Computed values

product-complex minimum on the gas-phase potential energy surface for the protolysis Ir(CH<sub>2</sub>CHCH<sub>2</sub>)(CO)<sub>3</sub> + N<sub>2</sub>H<sub>4</sub> → Ir(NH<sub>2</sub>NH)(CO)<sub>3</sub> + CH<sub>3</sub>CHCH<sub>2</sub>, singlet / ωB97M-V//ωB97X-D3(BJ) (remark: not checked against measurements) / 298 K enthalpy referenced to the isolated reactants -2.3 kJ mol⁻¹
pre-reaction complex of the gas-phase protolysis NbI<sub>5</sub> + CH<sub>3</sub>OH → Nb(CH<sub>3</sub>O)I<sub>4</sub> + HI, singlet / ωB97M-V//ωB97X-D3(BJ) (remark: not checked against measurements) / 298 K enthalpy referenced to the isolated reactants -69.5 kJ mol⁻¹
the reactant complex of the gas-phase oxidative addition Ru(CO)3 + NH3 → RuH(NH2)(CO)3, singlet / PBE0-D3(BJ)//ωB97X-D3(BJ) (remark: not checked against measurements) / 298 K enthalpy referenced to the isolated reactants -147.0 kJ mol⁻¹
reactant-complex minimum on the gas-phase potential energy surface for the oxidative addition Ru(CO)<sub>3</sub> + CH<sub>3</sub>OH → RuH(CH<sub>3</sub>O)(CO)<sub>3</sub>, singlet / PW6B95-D3(BJ)//ωB97X-D3(BJ) (remark: not checked against measurements) / 298 K enthalpy referenced to the isolated reactants -101.1 kJ mol⁻¹
the product complex of the gas-phase protolysis Rh(CH2CHCH2)3 + HCl → Rh(CH2CHCH2)2Cl + CH3CHCH2, singlet / PW6B95-D3(BJ)//ωB97X-D3(BJ) (remark: not checked against measurements) / 298 K enthalpy referenced to the isolated reactants -104.3 kJ mol⁻¹
the reactant complex of the gas-phase reaction Hf(CH3O)(MeCp)2(CH3) + Si(OH)(NH2)3 → Hf(OSi(NH2)3)(CH3O)(MeCp)2 + CH4, singlet; second reactant: a molecular model of a silanol on nitride; surface modeled: silicon nitride / ωB97M-V//ωB97X-D3(BJ) (remark: not checked against measurements) / 298 K enthalpy referenced to the isolated reactants -40.7 kJ mol⁻¹
exit-channel complex of the gas-phase RhCl3 + AlI3 → RhCl2I + AlClI2 ligand exchange, spin-zero state / ωB97M-V//ωB97X-D3(BJ) (remark: not checked against measurements; a ground state's spin is unsure) / 298 K enthalpy referenced to the isolated reactants -267.3 kJ mol⁻¹
reactant complex of the gas-phase reaction Al(CH3CH(CH3)O)(CH3)2 + Si(NH2)(OSiH3)3 → Al(NHSi(OSiH3)3)(CH3CH(CH3)O)(CH3) + CH4, singlet; second reactant: a molecular model of an amino group on oxide; surface modeled: silicon oxynitride / PBE0-D3(BJ)//ωB97X-D3(BJ) (remark: not checked against measurements) / 298 K enthalpy referenced to the isolated reactants -111.4 kJ mol⁻¹
product complex in the Pt(CH<sub>2</sub>CHCH<sub>2</sub>)(SiH<sub>3</sub>) + SiH<sub>3</sub>CH<sub>2</sub>CHCH<sub>2</sub> silylation channel of the gas-phase Pt(CH<sub>2</sub>CHCH<sub>2</sub>)<sub>2</sub> + Si<sub>2</sub>H<sub>6</sub> reaction, singlet / ωB97M-V//ωB97X-D3(BJ) (remark: not checked against measurements) / 298 K enthalpy referenced to the isolated reactants -118.7 kJ mol⁻¹
reactant complex of the gas-phase reaction Al(CH3CH(CH3)O)(CH3)2 + HOSiH2OSiH2OH → Al(OSiH2OSiH2OH)(CH3CH(CH3)O)(CH3) + CH4, singlet; path: direct proton transfer from the second OH; second reactant: a molecular model of a pair of neighbouring silanols; surface modeled: silica / PBE0-D3(BJ)//ωB97X-D3(BJ) (remark: not checked against measurements) / 298 K enthalpy referenced to the isolated reactants -123.8 kJ mol⁻¹
exit-channel complex of the gas-phase NbF<sub>5</sub> + Al(CH<sub>3</sub>)<sub>2</sub>Cl → NbClF<sub>4</sub> + Al(CH<sub>3</sub>)<sub>2</sub>F ligand exchange, singlet / PW6B95-D3(BJ)//ωB97X-D3(BJ) (remark: not checked against measurements) / 298 K enthalpy referenced to the isolated reactants -133.4 kJ mol⁻¹
the reactant complex of the gas-phase ligand exchange ScBr3 + SiH2Cl2 → ScBr2Cl + SiH2BrCl, singlet / r2SCAN-D4//ωB97X-D3(BJ) (remark: not checked against measurements) / 298 K enthalpy referenced to the isolated reactants -65.7 kJ mol⁻¹
precursor complex for the gas-phase RhCl(PF3)2 + SiF2 → Rh(SiClF2)(PF3)2 insertion, spin-zero state / ωB97M-V//ωB97X-D3(BJ) (remark: not checked against measurements) / 298 K enthalpy referenced to the isolated reactants -151.3 kJ mol⁻¹
pre-reactive complex of the abstraction YCl<sub>3</sub> + SiH<sub>3</sub> → YCl<sub>2</sub> + SiH<sub>3</sub>Cl in the gas phase, doublet / PBE0-D3(BJ)//ωB97X-D3(BJ) (remark: not checked against measurements) / 298 K enthalpy referenced to the isolated reactants -45.3 kJ mol⁻¹
product-complex minimum on the gas-phase potential energy surface for the protolysis MoF<sub>5</sub> + HCl → MoClF<sub>4</sub> + HF, doublet / ωB97M-V//ωB97X-D3(BJ) (remark: not checked against measurements) / 298 K enthalpy referenced to the isolated reactants -25.1 kJ mol⁻¹
pre-reactive complex for gas-phase ligand exchange between TiF<sub>4</sub> and AlH(CH<sub>3</sub>)<sub>2</sub> to form TiHF<sub>3</sub> and Al(CH<sub>3</sub>)<sub>2</sub>F, singlet / PW6B95-D3(BJ)//ωB97X-D3(BJ) (remark: not checked against measurements) / 298 K enthalpy referenced to the isolated reactants -59.9 kJ mol⁻¹
reactant complex for MoO<sub>2</sub>Br<sub>2</sub> + cyclo[OSiH<sub>2</sub>OSiH<sub>2</sub>] → MoO<sub>2</sub>(OSiH<sub>2</sub>OSiH<sub>2</sub>Br)Br in the gas phase, singlet; second reactant: a molecular model of a siloxane ring of two Si; surface modeled: silica / ωB97M-V//ωB97X-D3(BJ) (remark: not checked against measurements) / 298 K enthalpy referenced to the isolated reactants -56.0 kJ mol⁻¹
pre-reactive complex for gas-phase ligand exchange between InCl<sub>3</sub> and AlH(CH<sub>3</sub>)<sub>2</sub> to form InHCl<sub>2</sub> and Al(CH<sub>3</sub>)<sub>2</sub>Cl, singlet / PBE0-D3(BJ)//ωB97X-D3(BJ) (remark: not checked against measurements) / 298 K enthalpy referenced to the isolated reactants -106.1 kJ mol⁻¹
reactant complex of the gas-phase ligand exchange MoO2F2 + SiH3N(CH3)2 → MoO2(N(CH3)2)F + SiH3F, singlet / PBE0-D3(BJ)//ωB97X-D3(BJ) (remark: not checked against measurements) / 298 K enthalpy referenced to the isolated reactants -78.7 kJ mol⁻¹
an intermediate of the gas-phase ligand exchange Ru(C2H5)Cp(CO)2 + AlCl3 → Ru(C2H5)Cl(CO)2 + AlCpCl2, singlet, with both the old and the new bonds / r2SCAN-D4//ωB97X-D3(BJ) (remark: not checked against measurements) / 298 K enthalpy referenced to the isolated reactants -27.2 kJ mol⁻¹
exit-channel complex of the gas-phase Ti(CH<sub>3</sub>)Cl<sub>3</sub> + AlH<sub>3</sub> → TiH(CH<sub>3</sub>)Cl<sub>2</sub> + AlH<sub>2</sub>Cl ligand exchange, singlet / r2SCAN-D4//ωB97X-D3(BJ) (remark: not checked against measurements) / 298 K enthalpy referenced to the isolated reactants -92.7 kJ mol⁻¹
reactant complex of the gas-phase reaction MoH2Cp2 + cyclo[OSiH2OSiH2OSiH2OSiH2] → MoH(OSiH2OSiH2OSiH2OSiH3)Cp2, singlet; second reactant: a molecular model of a siloxane ring of four Si; surface modeled: silica / PBE0-D3(BJ)//ωB97X-D3(BJ) (remark: not checked against measurements) / 298 K enthalpy referenced to the isolated reactants -32.5 kJ mol⁻¹
entrance-channel complex of the gas-phase AlCl3 + SiCl3 → AlCl2 + SiCl4 abstraction, spin-1/2 state / r2SCAN-D4//ωB97X-D3(BJ) (remark: not checked against measurements) / 298 K enthalpy referenced to the isolated reactants -39.0 kJ mol⁻¹
reactant complex of the gas-phase protolysis Ni(acac)2 + HCl → Ni(acac)Cl + Hacac, triplet; Hacac: acetylacetone (enol), acac: acetylacetonate / PW6B95-D3(BJ)//ωB97X-D3(BJ) (remark: not checked against measurements; a ground state's spin is unsure) / 298 K enthalpy referenced to the isolated reactants -30.9 kJ mol⁻¹